Calculated properties

At the r2SCAN+rVV10 level, lead selenide (100) with an Ag<sub>2</sub>BaSnS<sub>4</sub>(001) overlayer shows a work of separation W<sub>sep</sub> of 0.36 J/m², a d<sub>min</sub> (film–substrate) of 2.97 Å and an interfacial dipole shift of 0.19 eV.

At the r2SCAN+rVV10 level, samarium oxysulfide (0001) with a tin(101) overlayer (remark: this method failed a lab check: work of separation) shows a work of separation W<sub>sep</sub> of 0.57 J/m².

According to r2SCAN+rVV10, strontium indate (100) with a Zr<sub>3</sub>Al<sub>3</sub>C<sub>5</sub>(0001) overlayer (remark: this method failed a lab check: work of separation) has a work of separation W<sub>sep</sub> of 3.32 J/m².

At the r2SCAN+rVV10 level, potassium triselenide (010) with a SrPd<sub>2</sub>(100) overlayer (remark: this method failed a lab check: work of separation) shows a work of separation W<sub>sep</sub> of 1.94 J/m².

According to r2SCAN+rVV10, the silver(111)/calcium molybdate (001) interface (remark: this method failed a lab check: a work of adhesion's change between two substrates) has a work of separation W<sub>sep</sub> of 0.50 J/m², a work of adhesion (capped at twice the metal surface energy) of 0.50 J/m² and a contact angle θ of 127 degrees.

At the r2SCAN+rVV10 level, rhombohedral molybdenum disulfide (0001) with a tin disulfide (0001) overlayer shows a work of separation W<sub>sep</sub> of 0.27 J/m², a d<sub>min</sub> (film–substrate) of 3.45 Å and an interfacial dipole shift of -0.05 eV.

At the r2SCAN+rVV10 level, the silver(001)/scandium phosphate (100) interface (remark: this method failed a lab check: a work of adhesion's change between two substrates) shows a work of separation W<sub>sep</sub> of 0.55 J/m², a work of adhesion (capped at twice the metal surface energy) of 0.55 J/m² and a contact angle θ of 125 degrees.

According to r2SCAN+rVV10, Fm-3m PbSe(100) on P213 FeSi(100) has a work of separation W<sub>sep</sub> of 1.61 J/m², a d<sub>min</sub> (film–substrate) of 2.38 Å and an interfacial dipole shift of -0.30 eV.